- IrPt (P4/nmm): PET-OMAD-S (machine-learned potential) c44 128.2 GPa, Hill-averaged Poisson ratio 0.311, longitudinal acoustic velocity (polycrystalline average) 4.663 km s⁻¹, isotropic aggregate VS 2.444 km s⁻¹, Debye temperature derived from elastic moduli 333.5 K